[PBE+U] monoclinic Li3Fe2CoO6 (C2/m): largest atomic spin magnetic moment = 4.280 μ_B